## GaSiO₃ (No. 162), under +0.75% shear between [0001] and [112̄0]
BEEF-vdW results
energy relative to the unstrained cell: 0.099 meV/atom
shear stress: 0.341 GPa